We ran r²SCAN on hexagonal YCuSi [P6$_{3}$/mmc] and found that its formation enthalpy is -0.74 eV atom⁻¹. We ran HSE06 on Li2PdSc4Si8O24 [P-1] and found that its calculated direct band gap is 3.56 eV.